DFT results

Ta3RhCo4Ir4 [P2/m, monoclinic] by DFT-HSE06 -> computed band gap Eg 0.00 eV
HfMoSn2Se8 [C2/m, monoclinic], (010) in-plane biaxial strain of -2.25% by DFT-HSE06 -> maximum spin magnetic moment on a single atom 1.730 Bohr magnetons